Compound, System, Functional, Zn-C bond distance (bond that forms during the reaction) [Å], Mayer bond order for the zinc–carbon bond established in the course of the reaction
product complex of the vapor-phase ligand redistribution Al(C2H5)2(CH3) + Zn(C2H5)2 → Al(C2H5)3 + Zn(C2H5)(CH3), 2S+1 = 1, ωB97X-D3(BJ), 2.12, 0.62